HfOS [P213], temperature: 300 by r²SCAN -> lattice thermal conductivity κL in the c direction at 300 K from the phonon BTE with the r2SCAN functional 9.09 W/(m·K)